CdBi2S4 (R-3m) | PBEsol+D3(BJ) | m_e* 0.22 m_e
carbon dioxide (CO2) (P42/mnm), at p = 0.5 GPa | DFT (LDA) | m_e* 1.07 m_e
Hg1 Pb5 S3 Te3 (P3m1) | DFT-r2SCAN | m_e* 0.39 m_e
Mg2 Se5 Sn1 Sr2 (I4mm) | DFT-r2SCAN | m_e* 0.19 m_e
H6 Rb2 Si1 (Fm-3m) | BLYP | m_e* 0.47 m_e
Hg2 Pb3 S4 Te1 (Imm2), cell parameters taken from Cd3Hg2S4Te | DFT-PBEsol (remark: doubtful) | m_e* 0.38 m_e
BaCF (C2/m), +3% shear strain between [100] and [010] | DFT-HSE06 | m_e* 0.86 m_e
As1 N1 O1 Th2 (P1) | DFT-r2SCAN | m_e* 0.71 m_e